First-principles data

## TiPt2Ni (space group I-4m2)
DFT-r2SCAN results
resistivity times mean free path, ρλ (in the basal plane): 14.99 10⁻¹⁶ Ω m²
resistivity times mean free path, ρλ (along c): 12.27 10⁻¹⁶ Ω m²

## strontium metatantalate (space group C2/m)
HSE06+BSE results
binding energy of the lowest direct exciton: 1.069 eV
energy of the lowest bright exciton: 4.889 eV
refractive index at 589 nm with excitons: 2.025